Simulation summary

At the LDA level, LiC12 (P6/mmm) (remark: doubtful: it includes the strain energy of another functional's geometry) shows a formation energy of -0.03 eV/atom.
At the PBE+D3(BJ) level, a sheet of 1T-HfSe2 (P-3m1) (3 layers) shows a cleavage energy of 0.47 J/m2.
At the r2SCAN level, the (10-10) rhombohedral C2HfTi surface (#166) (3.7 Å thin film) shows an ionization energy of 3.96 eV.
According to r2SCAN+D3(BJ), 1T-S2Sn has a calculated band gap of 1.53 eV. Experiment gives it a band gap of 2.2 eV (298 K, direct).
According to PBEsol, Sn3Si5 (P-43m) has a volume of 25.4 Å³/atom.
At the PBE+D3(BJ) level, WAsBr (Pm) shows a mean spacing of the layers of 6.191 Å.
According to PBE+D3(BJ), the (11-20) rhombohedral As2CdSi surface (#160) (6.1 Å thin film) has a density of states within about 0.2 eV of the Fermi level of 0.614 states/eV per atom.
According to PBEsol, the (001) monoclinic GeSi3 surface (#10) (13.5 Å film with H-terminated surfaces) has a calculated smallest direct gap of 0.602 eV.
According to PBEsol, the (100) orthorhombic AlPd4Zn surface (#31) (4.1 Å thin film) (remark: doubtful) has a density of states within about 0.2 eV of the Fermi level of 0.400 states/eV per atom.
At the LDA level, the (11-20) wurtzite AsIn surface (#186) (6.4 Å thin film) shows an ionization energy of 5.43 eV. Experiment gives AsIn (F-43m) an ionisation energy of 5.42 eV.
At the PBEsol level, orthorhombic CsO2Rb (#44) shows a mean electron effective mass of 0.59 m_e.
According to PBE+D3(BJ), a 2D sheet of monoclinic PdS6Ta2 (#12) (1-layer) has a mean distance to the nearest neighbour of 2.404 Å, a height between the outermost atoms of 3.669 Å, a lattice constant a of 3.250 Å and a lattice constant b of 18.11 Å.
According to SevenNet-l3i5 (machine-learned potential), an antimony atom occupying a molybdenum lattice site (next to 6 Se) in hexagonal MoSeTe (#187) (site fraction 1/8) (remark: doubtful: it includes the strain energy of another functional's geometry) has a substitution energy of 2.83 eV.
At the PBEsol level, t-O2Zr shows a lattice constant a of 3.576 Å, a lattice constant c of 5.165 Å, a density of 6.195 g/cm³, a mean distance to the nearest neighbour of 2.068 Å and a shortest distance between two atoms of 2.068 Å. In experiments on O2Zr (P42/nmc), a = 5.11 Å (tetragonal, face-centred fluorite-type cell) and the density is 6.1 g/cm³ (tetragonal).
According to RPBE, trigonal Ba3NbO9Ti2 (#164) has a density of states within about 0.4 eV of the Fermi level of 0.197 states/eV per atom.
At the LDA level, a 2D sheet of PtSe8SnZr2 shows a mean distance to the nearest neighbour of 2.564 Å, a height between the outermost atoms of 3.231 Å, a lattice constant a of 7.414 Å, a lattice constant b of 12.69 Å, a mean distance from Sn to its 6 nearest neighbours of 2.688 Å and a mean distance from Pt to its 6 nearest neighbours of 2.518 Å.
At the PBE level, Ti5Nb (Cm) shows a lattice constant a of 10.74 Å, a lattice constant b of 2.844 Å, a lattice constant c of 7.068 Å, a density of 5.241 g/cm³, a mean distance to the nearest neighbour of 2.764 Å and a β of the conventional cell of 102.8 °.
According to PBE, Sn substituting for Al (next to 4 As) in Al3PAs2 (I-4m2) (1 in 15) has a substitution energy of 1.88 eV.
At the PET-MAD-S 1.6 (machine-learned potential) level, a boron atom occupying a carbon lattice site (next to 2 Mo and 4 W) in orthorhombic C2MoW (#25) (site fraction 1/16) shows a substitution energy of 0.10 eV.
At the PET-OMat-S (machine-learned potential) level, a neutral copper monovacancy in trigonal AlCuTe2 (#164) (36-site supercell, all Δμ = 0 relative to the elemental phases) shows a formation energy of -0.54 eV.
According to PBEsol, the (001) rutile-type F2V surface (4.9 Å thin film) has a net magnetic moment of 1.00 μB/atom.
At the GFN1-xTB (tight binding) level, SnPbSi3Ge5 (P1) shows a volume of 25.4 Å³/atom.
According to r2SCAN+D3(BJ), triclinic BiSb3Se3Te3 (#1) has a lattice constant a of 4.176 Å, a lattice constant b of 7.222 Å and a lattice constant c of 10.38 Å.
According to r2SCAN, a bismuth atom occupying a germanium lattice site (site 1 of 2) in tetragonal Ge3Se8Sn (#81) (site fraction 1/6) (remark: doubtful) has a net spin moment of the cell of 0.333 μB and a largest spin moment on one atom of 0.076 μB.
According to r2SCAN, the (10-10) trigonal AlCu2InO4 surface (#164) (13.3 Å thin film) has an ionization energy of 4.82 eV.
According to PBEsol, Zr2Ta3 (R-3m) has a formation energy of 0.12 eV/atom.
At the LDA level, a neutral titanium monovacancy in tetragonal MnO6Sr2Ti (#87) (supercell size: 40 atoms) shows a mean outward shift of the defect site's first shell of neighbours of 0.136 Å and a largest shift of a host atom of 0.145 Å.
At the PBE+D3 level, a neutral Zn vacancy in InGaZnO4 (R3m) (28-atom cell, from the pure elements) (remark: doubtful: it includes the strain energy of another functional's geometry) shows a formation energy of 6.09 eV.
According to LDA, the (010) surface of SnGe2Te3 (Cm) (6.5 Å film) has an ionization energy of 5.07 eV.
According to r2SCAN, a neutral C vacancy (site 4 of 6) in SnSiC2 (P3m1) (36-atom cell, from the pure elements) (remark: doubtful: it includes the strain energy of another functional's geometry) has a formation energy of 0.26 eV.
According to MACE-MPA-0 (machine-learned potential), In3GaAl2As2Sb4 (C2) has a formation energy of 0.03 eV/atom.
At the SevenNet-0 (machine-learned potential) level, monoclinic Co2GeSi (#4) shows a volume of 11.7 Å³/atom.